{"compound": "reaction CN* → C* + N* on Al/Ni-terminated NiAl(110) precovered with 10.7 O per nm²", "system": "0.94 nm² surface supercell", "method": "rev-vdW-DF2", "remark": "this method missed its lab check on clean surfaces' barriers; the surface itself rearranges", "activation barrier from the adsorbed reactant [eV]": 2.03, "reverse activation barrier from the separately adsorbed products [eV]": 2.04, "energy of the transition state less that on the clean surface, both relative to the gas [eV]": 0.40}
{"compound": "amorphous ternary oxide containing gallium and zinc in a mole ratio of 1 to 1", "system": "O atom (bonded to 3 Ga and 1 Zn; to 2 Ga and 1 Zn without the defect; 3.66 Å from the defect) at an O vacancy holding two H (charge +2; as one H on metal and a hydroxyl; the missing O was bonded to 2 Ga and 2 Zn; nearest metals Ga at 1.8 Å, Zn at 2.6 Å, Zn at 2.9 Å, Ga at 3.0 Å and Zn at 3.1 Å)", "method": "r2SCAN meta-GGA", "remark": "not checked against measurements; a learned potential made the glass; without the cell's charged background, about 0.2 eV higher per unit of positive charge; with the core hole its sign may differ", "initial-state O 1s binding-energy shift (relative to its element's mean in the defect-free film) [eV]": 0.60, "initial-state O 1s binding-energy shift (relative to the same atom without the defect) [eV]": 0.52}
{"compound": "monoclinic IGZO", "space_group": "P2/m", "system": "Fe(Ga) defect, Ga and Zn ordered in rows, charge +1, spin 2, about Cs symmetry, nucleus: In with 6 O at 2.13 to 2.33 Å, 3.66 Å from the atom with the most spin, mean of 2 alike", "method": "r²SCAN on HSE06 geometries", "net spin on the atom (in its Voronoi cell) [electrons]": 0.003}
{"compound": "non-crystalline Si3N4 functionalized with NH2 at 4.3 groups/nm² and NH at 4.3 groups/nm²", "system": "F atom (bonded to Si of the surface) of reacted hexafluorobutadiene (split into C4F5 (on N) and F (on Si)), 0.86 nm⁻² coverage", "method": "r²SCAN+rVV10", "remark": "one small patch, and a learned potential made the glass; the surface is metastable, as it has a lower form; other products may be lower", "bond length F-Si (to the surface) [Å]": 1.60, "height above the adsorbate-free surface's top heavy atom [Å]": -0.3}
{"compound": "α-quartz SiO2(10-10) with 7.6 vicinal silanols per nm²", "system": "recoil ejection of H from the surface, primary knock-on atom H in the topmost position, 1 H–O bond to the slab, directed along the normal toward vacuum, 1.31 nm² cell, 0 K", "method": "r²SCAN molecular dynamics", "remark": "not checked against measurements; from the kinematics of one elastic head-on hit from behind, so not a sputtering threshold", "minimum He ion energy to give the threshold recoil [eV]": 11.7, "minimum Ne ion energy to give the threshold recoil [eV]": 41.3, "minimum Ar ion energy to give the threshold recoil [eV]": 78.0, "minimum Kr ion energy to give the threshold recoil [eV]": 160, "minimum Xe ion energy to give the threshold recoil [eV]": 248, "minimum electron energy to give the threshold recoil [keV]": 3.43}
{"compound": "amorphous ternary oxide containing indium and gallium in a mole ratio of 1 to 1", "system": "O atom (bonded to 1 In and 2 Ga; 3.64 Å from the defect) at interstitial H (charge +1; as a hydroxyl; nearest metals In at 2.7 Å, In at 2.7 Å, In at 2.7 Å, Ga at 3.0 Å and In at 3.3 Å)", "method": "r2SCAN meta-GGA", "remark": "such values missed their lab check; a learned potential made the glass", "quadrupole coupling C_Q of ¹⁷O [MHz]": 5.45, "field-gradient asymmetry η": 0.65}
{"compound": "the gas-phase dissociation GaCl2(NH3) → GaCl(NH3) + Cl", "method": "PBE0-D3(BJ)//ωB97X-D3(BJ)", "remark": "not checked against measurements", "bond dissociation energy at 0 K [eV]": 2.62}
{"compound": "SrTiO3 perovskite", "system": "(001) thin film, -0.5% in-plane biaxial strain, Cm symmetry", "method": "DFT (PBEsol)", "remark": "not checked against measurements; its symmetry isn't settled; a negative frequency is imaginary", "lowest zone-center optical phonon (20-atom cell, no LO-TO splitting) [cm-1]": -18, "highest zone-center optical phonon (20-atom cell, no LO-TO splitting) [cm-1]": 822}
{"compound": "(110) surface of tungsten carrying 0.9 F per nm² on the terrace", "system": "etch step *WOF3 + *F → WOF4(g) (the W is an adatom, and takes F from the terrace), surface unit cell of 1.13 nm²", "method": "transition-state theory on RPBE//r²SCAN+rVV10", "remark": "not checked against measurements; a higher saddle may lie on the way; the products lie above the transition state", "log10 of the rate constant of crossing the barrier in s⁻¹ (25 °C)": -1.7, "log10 of the rate constant of crossing the barrier in s⁻¹ (250 °C)": 4.3, "log10 of the rate constant of crossing the barrier in s⁻¹ (600 °C)": 7.5}
{"compound": "gaseous SiI2", "system": "name: diiodosilylene", "method": "ωB97X-D3(BJ)", "harmonic wavenumber (mode 1 of 3 in ascending order) [cm-1]": 93, "harmonic wavenumber (mode 2 of 3 in ascending order) [cm-1]": 371, "harmonic wavenumber (mode 3 of 3 in ascending order) [cm-1]": 375}
{"compound": "stack of α-In2Se3-type Ga2Se3 (fourfold side up), α-In2Se3-type Ga2Se3 (fourfold side down) and α-In2Se3-type Ga2Se3 (fourfold side down) (bottom to top) in AcBbA BaAcB AbBcA stacking", "system": "bottom-up stacking notation, uppercase anions", "method": "r²SCAN+rVV10", "remark": "not checked against measurements", "lattice constant (fixed at the lone layer's) [Å]": 3.776, "magnitude of the electrostatic potential step across a lone α-In2Se3-type Ga2Se3 layer on this lattice [V]": 1.285}
{"compound": "the gas-phase reaction Rh(hfac)(chd) → Rh(hfac) + chd", "system": "chd: 1,3-cyclohexadiene, hfac: hexafluoroacetylacetonato", "method": "PBE0-D3(BJ)", "remark": "not checked against measurements; a ground state's spin is unsure", "bond dissociation enthalpy at 298 K [kJ/mol]": 312.7, "reaction entropy at 298 K and 1 bar [J/(mol K)]": 213}
{"compound": "reaction Ru(acac)(CO)* → Ru(acac)* + CO* on Ru(10-11)", "system": "acac: acetylacetonate", "method": "rev-vdW-DF2", "remark": "this method puts whole depositions too far uphill; close to its periodic image, so may depend on the cell's size", "reaction energy (each species adsorbed separately) [eV]": 0.08}
{"compound": "isolated neutral W–Pb atom pair", "system": "lowest-lying electronic state obtained", "method": "scalar-relativistic r²SCAN", "highest occupied orbital energy (0.45 Å apart) [eV]": -3.50, "highest occupied orbital energy (0.5 Å apart) [eV]": -4.57, "highest occupied orbital energy (0.6 Å apart) [eV]": -4.76, "highest occupied orbital energy (0.7 Å apart) [eV]": -5.40, "highest occupied orbital energy (0.8 Å apart) [eV]": -5.22, "highest occupied orbital energy (0.9 Å apart) [eV]": -5.07}
{"compound": "orthorhombic titanium disilicide", "space_group": "Fddd", "system": "suspended (010)-oriented film, 0.62 nm in thickness,, 9-atomic-layer slab, a shortest and c longest, Si termination on both sides, each cut 0.72 Å above the next Ti plane, ordered Cl overlayer adsorbed on the top side at a coverage of 4.9 atoms nm⁻²", "method": "r2SCAN meta-GGA", "height of Cl above the film's highest atom [Å]": 1.57, "shortest distance from adsorbed Cl to Ti [Å]": 2.35, "shortest distance from adsorbed Cl to Si [Å]": 2.52}
{"compound": "gaseous ZnEt2(thf)", "system": "name: diethyl(tetrahydrofuran)zinc", "method": "ωB97M-V//ωB97X-D3(BJ)", "remark": "not checked against measurements; the ion is at best metastable; a dipole-bound anion wouldn't show in this basis", "adiabatic electron affinity (the anion is in loosely held pieces) [eV]": -0.56}
{"compound": "single Co adatom on monolayer h-BN", "system": "unreacted on the surface", "method": "DFT (PBEsol)", "remark": "the same calculation in r2SCAN+rVV10 missed its lab check", "binding energy against the free atom (positive if bound) [eV]": 0.90}
{"compound": "gaseous MoO2Cl(OEt)⁺", "system": "doublet, cation of: chloro(ethoxo)dioxomolybdenum", "method": "ωB97X-D3(BJ)", "remark": "the ion is at best metastable", "Hirshfeld charge on the Mo atom [e]": 1.03, "Hirshfeld charge on each lone O on the central Mo [e]": -0.23, "Hirshfeld charge on the Cl atom [e]": -0.04, "Hirshfeld charge on the ethoxo ligand [e]": 0.48, "Hirshfeld spin population on the Mo atom": -0.02, "Hirshfeld spin population on each lone O on the central Mo": 0.03}
{"compound": "N-decorated O vacancy near the interface of amorphous HfO2 on amorphous InGaZn4O7", "system": "0.2 Å deep in a-HfO2, measured from interface 1", "method": "HISS", "remark": "one site in one model; a metastable level in HSE06; the glass itself may hold the carrier; includes a wider rearrangement of the stack; the same calculation in HSE06 missed its lab check", "transition level above valence band of amorphous InGaZn4O7 (+2/+1) [eV]": 2.89, "transition level above valence band of amorphous InGaZn4O7 (+1/0) [eV]": 2.46}
{"compound": "calcium and titanium co-doped AlN, hexagonal BN-like polymorph with planarity enforced, 25% and 25% of cation sites respectively", "system": "no applied stress, one SQS realization with cell contents Al24Ca12Ti12N48", "method": "r²SCAN+rVV10", "effective coordination number of N": 3.9, "mean bond length of N [Å]": 2.005}
{"compound": "cyclo[CH2CH2CHCHCH] adsorbed on Ni(111)", "method": "r²SCAN+rVV10//rev-vdW-DF2", "remark": "the same calculation in rev-vdW-DF2 missed its lab check", "formation energy (against CH4(g) and H2(g)) [eV]": 4.57}
{"compound": "amorphous In-Ga-Zn-O (In:Ga:Zn = 5:1:3)", "system": "In atom (bonded to 6 O at 2.11 to 2.35 Å) (the 3rd highest in coupling of 3 such), defect-free, melt-quenched sample 1", "method": "LAK on r²SCAN geometries", "remark": "such values missed their lab check, which had only other elements; a learned potential made the glass; the sign means little, as η is near 1", "quadrupole coupling C_Q of ¹¹⁵In [MHz]": -188}
{"compound": "amorphous MoO3 with 4.1 OH per nm² (a model of molybdenum's native oxide)", "system": "reaction O-H* + MoO2Cl2 → O-MoO2Cl* + HCl at a full inhibitor layer of aniline (bound by aniline + OH* → C6H6N* + H2O; 2.7 per nm²), less one molecule per cell,, 1.46 nm² cell, gas at 10 Pa", "method": "transition-state theory on r²SCAN+rVV10", "remark": "not checked against measurements; a structure isn't fully relaxed; from a constrained structure, not a true saddle; one patch of a glass that a learned potential made; with estimated vibrations", "Arrhenius activation energy of the reaction from the adsorbed state (400 °C) [eV]": 0.93, "log10 of the prefactor of the reaction from the adsorbed state in s⁻¹ (400 °C)": 13.2, "log10 of the rate constant of the reaction from the adsorbed state in s⁻¹ (400 °C)": 6.2, "log10 of the reverse rate constant in s⁻¹ (400 °C)": 9.6}
{"compound": "hydroxylated α-Al2O3(0001) (15.3 bridging OH/nm²)", "system": "Al atom (in C2H6Al; bonded to 2 C, and to 2 O of the surface) of the adsorbed product of the step O-SiMe3* + Al2Me6 → O-Al2Me5* + SiMe4 (earlier: SiMe3(NMe2) binds at O-H and loses NMe2 as HNMe2), 0.73 nm⁻² coverage", "method": "HSE06 ΔSCF on r²SCAN+rVV10 geometries", "remark": "its lab check passed, but had no case like this; the product may have lower forms", "core-level Al 2p3/2 binding-energy shift (relative to the substrate's own line) [eV]": -0.10}